We ran r2SCAN+rVV10 on Rb5GaBr6 in C2/m and found that its band center ε_4p − E_VBM of occupied Br states is -1.35 eV.